Task: estimate the PET-OMat-S (machine-learned potential) result for CuAu-ordered GaAlAs₂ in P-4m2 ((001) plane strained biaxially by +2%).
Answer: cell volume per atom 24 Å3/atom

Q: What does MACE-MPA-0 (machine-learned potential) give for PtCo₃Ge₂Si₂ in Amm2?
A: The cell volume per atom is 13 Å3/atom.

Task: estimate the PBEsol result for YScAuGa in P-43m ((001) plane strained biaxially by +0.8%).
Answer: cell volume per atom 21 Å3/atom

Task: estimate the AM05 result for CuNiSeTe in R3m (at 12 GPa).
Answer: cell volume per atom 16 Å3/atom

Q: What does WC give for WSb₂ in Pnnm?
A: The cell volume per atom is 23 Å3/atom.

Q: What does r2SCAN give for Sc₃BAlN₅ in Cm?
A: The cell volume per atom is 10 Å3/atom.

Task: estimate the PBEsol result for Ag₃AuCu₂Sn₂ in Pm ((010) plane strained biaxially by -1.5%).
Answer: cell volume per atom 17 Å3/atom

Q: What does MACE-MPA-0 (machine-learned potential) give for La₅Sn₃ in P6₃/mcm ((10-10) plane strained biaxially by +1%)?
A: The cell volume per atom is 34 Å3/atom.